{"compound": "orthorhombic yttrium orthoferrite", "space_group": "Pnma", "method": "PBE+U", "ε∞": 6.28}